Computed values

The Mn_Cu–Cl_Cu defect pair in copper (Cu) (space group Fm-3m) (108-site supercell, pair separation 3.74 Å, lattice-site separation 3.57 Å, 4 common host neighbors) was studied in DFT (r2SCAN), where its V_rel(pair) − ΣV_rel(isolated defects) equals 0.2 Å^3, its maximum host-atom displacement equals 0.10 angstrom, its QTAIM atomic charge q(Mn) equals 0.71 e, its closest Mn-Cu contact equals 2.55 angstrom, its off-center displacement of Mn equals 0.03 angstrom and its QTAIM atomic charge q(Cl) equals -0.60 e.
The N-N pair (interstitial N) in Mo (space group Im-3m) (108-site supercell, 3.07 Å apart, sharing 2 host neighbours, each N beside 6 Mo) was studied in DFT (r2SCAN), where its V_rel(pair) − ΣV_rel(isolated defects) equals -0.4 Å^3, its maximum host-atom displacement equals 0.37 angstrom, its QTAIM atomic charge q(N) equals -1.51 e and its closest N-Mo contact equals 1.95 angstrom.
Within DFT (r2SCAN), the defect pair of manganese and off-center fluorine, each replacing one cobalt atom, in cobalt (Co) (space group Fm-3m) (supercell of 108 sites, pair distance 2.05 Å, ideal sites 2.48 Å apart, 2 shared host neighbours, F with 2 neighbouring Co) is found to have a V_rel(pair) − ΣV_rel(isolated defects) of -0.3 Å^3, a maximum host-atom displacement of 0.13 angstrom, a QTAIM atomic charge q(Mn) of 0.64 e, a closest Mn-Co contact of 2.52 angstrom, an off-center displacement of Mn of 0.03 angstrom and a QTAIM atomic charge q(F) of -0.77 e.